Computed values

| compound | case | method | remark | result |
|---|---|---|---|---|
| bare anatase TiO2(101) | surface Ti atom (bonded to 5 O, and to N of the adsorbate; 0.7 Å below the adsorbate-free surface's top heavy atom) beside intact adsorbed benzotriazole, coverage 0.86 per nm² | PBEsol ΔSCF on r2SCAN+rVV10 geometries | its lab check passed, but had no case like this; less sure, as electrons probably drifted into a level that the hole pulls down; less sure for a transition metal in a compound | XPS chemical shift of Ti 2p3/2 from the substrate component 0.00 eV |
| diffusion of the pair of substitutional S and a vacancy on Co sites along the coincidence interface of Si-terminated CoSi2(111) with β-Si3N4(0001) | 4:1 lattice match, 0° rotation, strains of -1.2% and -1.2% in Si3N4 | r2SCAN | this method missed its lab check; an idealized interface; may depend on the cell's width; depends on the coverage, as the cell is narrow | defect segregation energy with respect to bulk CoSi2 (negative = bound) -0.81 eV |
| α-cristobalite SiO2(101) with 4.9 single silanols per nm² | band of the bend of OH bonded to Si (the higher in wavenumber of 2 such; one mode per cell) at the reacting site before the step Al-O-H* + Hf(NMe2)4 → Al-O-Hf(NMe2)3* + HNMe2 (earlier: AlMe3 monomer binds at O-H and loses Me as CH4, then H2O replaces the grafted group's Me with OH, releasing CH4 (twice)), 1.6 nm² cell | PBEsol | such values missed their lab check in r2SCAN+rVV10 | band position (harmonic approximation) 1098 cm-1 |
| gaseous IrCp(thf) | name: (cyclopentadienyl)(tetrahydrofuran)iridium | G0W0@ωB97X-D3(BJ)//ωB97X-D3(BJ) | not checked against measurements; a ground state's spin is unsure | BE of occupied level 31 (levels counted from the highest, degeneracies grouped) 32.7 eV |